DFT results

In experiments on ZnSnAs2 (I-42d), the formation enthalpy is -58.6 kJ/mol. At the HSE06 level, chalcopyrite zinc tin arsenide shows an E_form of -0.3 eV atom⁻¹. Experimentally, MgTiO3 (R-3) has a formation enthalpy of -1576.2 kJ/mol. At the WC level, magnesium metatitanate (MgTiO₃) (R32) (remark: doubtful: it includes the strain energy of another functional's geometry) shows an E_form of -2.8 eV atom⁻¹. According to SCAN, scheelite-type sodium bismuth tungstate (I4̄) (remark: doubtful: it includes the strain energy of another functional's geometry) has an E_form of -2.1 eV atom⁻¹. At the PBEsol level, LaIr2Ga2 (I4/mmm) shows an E_form of -0.7 eV atom⁻¹. At the PET-OMat-S (machine-learned potential) level, Ga3 In3 P8 Y2 (P3m1) shows an E_form of -0.5 eV atom⁻¹. According to LDA, Ge2 Mg1 Y1 Zn1 (P3m1) has an E_form of -0.4 eV atom⁻¹. At the HSE06 level, Cd2 Mg2 O5 Zn1 (Imm2) shows an E_form of -1.8 eV atom⁻¹. At the r2SCAN level, Ag1 Pd1 Rh1 Zr1 (Pmmm) shows an E_form of -0.6 eV atom⁻¹. According to MACE-MPA-0 (machine-learned potential), C1 Hf4 Mg2 N1 (P3̄m1) has an E_form of -0.7 eV atom⁻¹. According to r2SCAN+rVV10, LaRhBN (P4/nmm) has an E_form of -1.3 eV atom⁻¹. In the lab, Al1 Ta2 (P42/mnm) shows a formation enthalpy of -34.2 kJ/mol (298 K, Knudsen effusion mass spectrometry). According to r2SCAN+rVV10, Al1 Ta2 (P6̄2m) has an E_form of -0.1 eV atom⁻¹. According to SevenNet-l3i5+D3(BJ) (machine-learned potential), Hg1 O3 Sr2 (I4/mmm) has an E_form of -2.0 eV atom⁻¹.